zirconium rhodium germanide (ZrRh3Ge2) in P6_3/mmc, #194, Ga at the Ge position, 1 in 12 | SCAN | density of states N(E) averaged over approximately E_F ± 0.4 eV: 0.306 states/eV per atom
Br6 Cs1 Ge1 Sb1 in P312, #149 | GGA-PBEsol | conduction-band effective mass: 0.62 m0
Pd6Cu2Ge in C2/m, Bi substituting for Ge, 1 in 4 | SG4 (remark: doubtful: it includes the strain energy of another functional's geometry) | energy of substitution: 1.15 eV
Ni-Zn-Ga compound Ni9ZnGa2 in P4/mmm, #123 | r²SCAN | density of states N(E) averaged over approximately E_F ± 0.4 eV: 0.728 states/eV per atom | spin polarization near the Fermi level: -52.61 % | largest atomic spin magnetic moment: 0.500 μ_B
Ru-Ir-Co compound RuIr2Co2, (0001)-oriented film, about 10 Å thick (on the ordered crystal's own axes) | r²SCAN (remark: doubtful: the cell isn't fully relaxed) | density of states N(E) averaged over approximately E_F ± 0.2 eV: 1.178 states/eV per atom | spin polarization near the Fermi level: -3.20 % | largest atomic spin magnetic moment: 2.188 μ_B
C1 Cs2 O3 in P2_1/c, #14 | GGA-PBEsol | cell parameter a: 6.113 Å | cell length b: 10.32 Å | lattice parameter c: 8.001 Å
Hf2PtS3Se3 in Cm, sheet, 1 layer | HSE06+D3 | theoretical electronic band gap: 1.67 eV
La-Ir-Zn compound La2Ir6Zn in P-3m1, #164 | PET-OMAD-S (machine-learned potential) | modulus of rigidity (Hill average): 18.59 GPa | Young's modulus E in the Hill approximation: 53.48 GPa | elastic modulus C11: 205.0 GPa | elastic modulus C12: 116.3 GPa | elastic modulus C13: 111.5 GPa | elastic modulus C33: 207.4 GPa
nickel silicide (Ni5Si) in P-62m, #189, (10-10) slab, 3.7 Å film | PBEsol+DMFT | largest persistent d-electron local moment in the paramagnet: 0.384 μ_B | largest instantaneous d-shell magnetic moment: 1.011 μ_B | mass enhancement m*/m: 2.593
SrAuSi in P-6m2, Sn substituting for Si, 1 in 8 | TM (remark: doubtful: it includes the strain energy of another functional's geometry) | energy of substitution: -0.15 eV
Au4 In4 Se1 Te7 in Cm, #8 | MACE-MPA-0+D3(BJ) (machine-learned potential) | volume per atom: 32.5 Å³ per atom
rubidium sodium iodide (RbNa4I5) in C2/m, #12, (010) slab, 9.3 Å film | DFT-LDA (remark: doubtful: it includes the strain energy of another functional's geometry) | surface energy γ: 0.27 J/m2
Mg-Y-Ag compound Mg4YAg in Pmma, #51, (001) slab, 22.9 Å film | r²SCAN | surface energy γ: 1.01 J/m2
niobium gallium carbide (Nb2GaC) in R-3m, #166, neutral Nb vacancy, 28-atom cell, from the pure elements | HSE (remark: doubtful: it includes the strain energy of another functional's geometry) | formation enthalpy: 3.03 eV
Y3RhIn3Ge2 in P-62m | GAM | density of states N(E) averaged over approximately E_F ± 0.4 eV: 0.378 states/eV per atom
As2 C1 V2 in R-3m, #166, 2D sheet, 2 layers | PBEsol+DMFT | largest persistent d-electron local moment in the paramagnet: 0.163 μ_B | largest instantaneous d-shell magnetic moment: 1.779 μ_B | mass enhancement m*/m: 1.151
La6GaSb2 in P-62m | HISS | theoretical electronic band gap: 0.00 eV
β-As2Te3 in R-3m, sheet, 3 layers | PBEsol+D3 | conduction band minimum below the vacuum level: 4.31 eV
Sc3AgAl3Ge2 in P-62m, (10-10) surface, 5.8 Å film | r²SCAN+D3(BJ) | density of states N(E) averaged over approximately E_F ± 0.2 eV: 0.230 states/eV per atom
barium yttrium molybdenum oxide (Ba3Y2MoO9) in P-3m1, #164, neutral Ba vacancy (site 1 of 2), 30-atom cell, from the pure elements | r²SCAN | formation enthalpy: 9.21 eV
Hf-Ni-Cu-In compound HfNiCuIn in P-3m1, #164, neutral Cu antisite on the Ni site, 32-atom cell, from the pure elements | HSE (remark: doubtful: it includes the strain energy of another functional's geometry) | formation enthalpy: 0.43 eV
C1 Ge7 in Pmm2, #25, P at the Ge position (site 2 of 5), 3.57% P | GGA-PBEsol | density of states N(E) averaged over approximately E_F ± 0.4 eV: 0.121 states/eV per atom
Ta-W-Mo compound Ta6W5Mo in Immm, #71, neutral Ta vacancy (next to 2 Mo and 6 W), 24-atom cell, from the pure elements | GGA-PBEsol | formation enthalpy: 5.10 eV
Be2HgZn3S6 in C2, (100) surface, 11.1 Å film | DFT-LDA | theoretical min. direct gap: 2.103 eV